With r²SCAN+SOC, we obtain for the (100) surface plane of MoNb4Ta4 (space group I4/mmm) (9.8 Å film) a N(E) within ~0.2 eV of EF of 0.939 states/eV per atom.
With HSE06+D3, we obtain for Te2O3ClF (space group P1) an average Cl nearest-neighbor distance of 2.459 Å.